TaCl<sub>3</sub> adsorbed on the (10-12) facet of TaSi<sub>2</sub> with Si as the terminating layer by rev-vdW-DF2 (remark: the surface itself rearranges) → shortest Ta–Si bond length between adsorbate and surface 2.58 Å, shortest tantalum-tantalum bond from adsorbate to surface 2.97 Å, shortest Cl–Ta bond length between adsorbate and surface 2.57 Å, longest Ta-Cl bond length in the adsorbate 2.49 Å